When C$_{28}$H$_{22}$N$_2$O$_{18}$Sm$_2$ (No. 2) is calculated with r2SCAN+rVV10, the volume per atom is 9.6 Å³ per atom. We ran r²SCAN on As2 Mn1 Ru1 Sr1 (No. 119) and found that its volume per atom is 20.0 Å³ per atom.